First-principles data

[r²SCAN] Cr3Al (Pm-3n), (110) surface, ending in half a plane of Al over 2 Cr: mean surface excess energy per unit area = 2.00 J/m², average isotropic surface stress (positive = tensile) = 1.2 N/m
[r2SCAN+rVV10] (101)-oriented YZrSb surface (I4/mmm), outermost layer a half layer of Y, subsurface Zr and, on the other side, outermost layer a half layer of Y, subsurface Sb: mean surface excess energy per unit area = 1.61 J/m², average isotropic surface stress (positive = tensile) = 1.3 N/m
[r2SCAN+rVV10] (20-1)-oriented Si2Te3S surface (Cm), outermost layer Te, subsurface S and, on the other side, outermost layer Te, subsurface Te and 2 Si: mean surface excess energy per unit area = 0.14 J/m², average isotropic surface stress (positive = tensile) = 0.0 N/m
[r²SCAN] (110)-oriented Y2Au2In surface (P4/mbm), outermost layer Y, subsurface 2 In and, on the other side, outermost layer Au, subsurface Y2Au2: mean surface excess energy per unit area = 1.27 J/m², average isotropic surface stress (positive = tensile) = 1.4 N/m
[r²SCAN] (100)-oriented CuAuAl4 surface (P4/mmm), outermost layer CuAl2, subsurface AuAl2 and, on the other side, outermost layer AuAl2, subsurface CuAl2: mean surface excess energy per unit area = 1.39 J/m², average isotropic surface stress (positive = tensile) = 1.0 N/m
[r²SCAN] (100)-oriented Sc3RuGa2 surface (P4/mmm), outermost layer 3 Sc, subsurface RuGa2 and, on the other side, outermost layer RuGa2, subsurface 3 Sc: mean surface excess energy per unit area = 1.93 J/m², average isotropic surface stress (positive = tensile) = 1.1 N/m
[r²SCAN] (311)-oriented yttrium ruthenate pyrochlore surface, outermost layer Y (out of Y3Ru), subsurface 1.5 O (out of 2 O), O, 2 O and YRu3O2 and, on the other side, outermost layer O, subsurface 0.5 O (out of 2 O), Y2Ru (out of Y3Ru) and 2 O: mean surface excess energy per unit area = 1.95 J/m², average isotropic surface stress (positive = tensile) = -0.2 N/m
[r2SCAN+U] (110)-oriented K6Co2O5 surface (P42/mnm), outermost layer CoO2, subsurface 4 K and, on the other side, outermost layer K, subsurface K6Co2O6: mean surface excess energy per unit area = 0.36 J/m², height of occupied surface states above the valence-band maximum (VBM) = 0.24 eV, bulk CBM minus lowest unoccupied surface-state energy = 0.70 eV, average isotropic surface stress (positive = tensile) = 0.5 N/m
[r²SCAN] V3Mn2Ru (P4/mmm), (100) surface, ending in Mn2Ru over 3 V and, on the other side, ending in 3 V over Mn2Ru: mean surface excess energy per unit area = 2.45 J/m², average isotropic surface stress (positive = tensile) = 1.7 N/m
[r²SCAN] (100)-oriented Y3ScAl4 surface (P4/mmm), outermost layer 4 Al, subsurface Y3Sc and, on the other side, outermost layer Y3Sc, subsurface 4 Al: mean surface excess energy per unit area = 1.49 J/m², average isotropic surface stress (positive = tensile) = 1.1 N/m
[r²SCAN] (011)-oriented Sr3Ca3Au4 surface (Amm2), outermost layer a half layer of Ca, subsurface Au and Sr: mean surface excess energy per unit area = 0.59 J/m², average isotropic surface stress (positive = tensile) = 0.6 N/m
[r2SCAN+rVV10] (0001)-oriented Ag3VSe3S surface (R3m), outermost layer V, subsurface 3 Se and, on the other side, outermost layer 3 Ag, subsurface S: mean surface excess energy per unit area = 0.54 J/m², average isotropic surface stress (positive = tensile) = 0.2 N/m
[r²SCAN] (101)-oriented Ca2FeNi3Ge4 surface (P-4m2), outermost layer 2 Ca, subsurface NiGe and, on the other side, outermost layer FeGe, subsurface NiGe: mean surface excess energy per unit area = 1.30 J/m², average isotropic surface stress (positive = tensile) = 0.8 N/m
[r²SCAN] AuCu3-type YSn3 (Pm-3m), (100) surface, ending in YSn over 2 Sn and, on the other side, ending in 2 Sn over YSn: mean surface excess energy per unit area = 0.59 J/m², average isotropic surface stress (positive = tensile) = 1.9 N/m
[r²SCAN] L12 PdCu3 (Pm-3m), (110) surface, ending in PdCu over 2 Cu and, on the other side, ending in 2 Cu over PdCu: mean surface excess energy per unit area = 1.78 J/m², average isotropic surface stress (positive = tensile) = 1.4 N/m
[r²SCAN] Ba2Nb15O32 (R-3), (0001) surface, ending in Nb over Ba and, on the other side, ending in Ba over 3 O: mean surface excess energy per unit area = 1.27 J/m², average isotropic surface stress (positive = tensile) = -1.0 N/m